Computed values

crystal	space group	case	theory	remark	result
PbSi2Ge2	Cm, No. 8	-	SCAN	-	calculated band gap 0.00 eV
GeV2S4Se2	P-3m1	-	rVV10	-	net magnetic moment 0.21 μB per atom
TiNbMoAl	P4mm	+5.4% shear strain between [001] and [110]	LDA	-	density of states within about 0.2 eV of the Fermi level 0.472 states/eV per atom; mean Fermi velocity 3.044 10⁵ m/s; energy relative to the unstrained cell 11.47 meV/atom; shear stress 4.271 GPa
NbZr2	P6/mmm	-	HSE06	-	formation energy 0.20 eV per atom
CaY2Ag2Au	I4mm, No. 107	-	r2SCAN+SOC	-	volume 23.8 Å³ per atom
MgZr	P-3m1, No. 164	-	r2SCAN	-	resistivity from phonons at 300 K (in the basal plane) 44.83 μΩ cm; resistivity from phonons at 300 K (along c) 57.51 μΩ cm; electron-phonon coupling constant λ 0.607; electrons' mean free path at 300 K 6.342 nm
SnZn4SSe4	R3m, No. 160	-	r2SCAN	without LO-TO splitting	highest zone-center phonon frequency 286 cm⁻¹
Pd7Li	Fm-3m, No. 225	-	PBEsol	-	lowest optical phonon at the zone centre (negative if imaginary) 98.67 cm⁻¹
HfTiNbZn	P4mm	-	vdW-DF3-opt1	-	volume 17.2 Å³ per atom
Tl3TaTe4	I-43m, No. 217	-	LDA	-	mean electron effective mass 0.57 electron masses
Mg2CdZnTe4	Cm, No. 8	uniaxially strained by -1.5% along [010]	PBEsol	-	lowest optical phonon at the zone centre (negative if imaginary) 32.03 cm⁻¹; mean electronic relative permittivity 7.012; long-wavelength refractive index (mean over directions) 2.648
Sc2TiSe4	Cmmm	on the lattice of Sc2HfSe4	LDA	doubtful: the smearing may have much effect on the result	net magnetic moment 0.03 μB per atom
Pb5Se4Te	R-3m, No. 166	-2% isotropic strain within the (0001) plane	HSE06	-	lattice constant a 4.323 Å; lattice constant c 55.13 Å; density 8.260 g/cm³; mean distance to the nearest neighbour 3.085 Å; shortest distance from Pb to its first shell of neighbours 3.067 Å; longest distance from Pb to its first shell of neighbours 3.208 Å
Ni2AgSn	P63/mmc	-	PBEsol	-	lowest optical phonon at the zone centre (negative if imaginary) 74.54 cm⁻¹; resistivity from phonons at 300 K (in the basal plane) 7.864 μΩ cm; resistivity from phonons at 300 K (along c) 12.96 μΩ cm; electron-phonon coupling constant λ 0.283; electrons' mean free path at 300 K 9.572 nm
AlB2P3	P3m1	at 4 GPa	r2SCAN	-	lowest optical phonon at the zone centre (negative if imaginary) 118.7 cm⁻¹
PbCd2Se3	Imm2, No. 44	-	LDA	-	mean electron effective mass 0.34 electron masses